Calculated properties

the bcc-W Σ17(334) STGB ([1-10] tilt axis) was studied in RPBE (remark: not checked against measurements), where its work of separation of the interface equals 4.46 J m⁻².

Within DFT (PBEsol), the fcc Ir(111)/F/fcc Ir(111) junction with 6.9 F atoms per nm² (bottom-to-top order, close-packed directions parallel, both leads aligned) (remark: the same calculation in r2SCAN missed its lab check; an idealized interface; a lower structure may exist) is found to have a smallest work of separation among the possible fracture planes of 2.58 J m⁻².

Within DFT (PBEsol), the fcc Cu(111)/Cl/fcc Cu(111) junction with 3 Cl atoms per nm² (bottom-to-top order, close-packed directions parallel, both leads aligned) (remark: the same calculation in r2SCAN missed its lab check; an idealized interface) is found to have a smallest work of separation among the possible fracture planes of 2.05 J m⁻².

the Σ29 (730)[001] symmetric tilt grain boundary in fcc Rh was studied in r2SCAN meta-GGA (remark: not checked against measurements), where its work of separation of the interface equals 3.98 J m⁻².

Within RPBE, the Σ7 (21-30)[0001] symmetric tilt grain boundary in hcp Ru (remark: not checked against measurements) is found to have a work of separation of the interface of 4.49 J m⁻².

Within RPBE, the body-centred cubic Mo(110) / C / body-centred cubic Mo(110) stack with C at 7.1 × 10¹⁴ cm⁻² (written bottom/top, parallel close-packed rows) (remark: the same calculation in r2SCAN missed its lab check; an idealized interface) is found to have a smallest work of separation among the possible fracture planes of 4.55 J m⁻².

the fcc Al Σ9 (114)[1-10] symmetric tilt GB was studied in DFT (PBEsol) (remark: not checked against measurements), where its work of separation of the interface equals 1.89 J m⁻².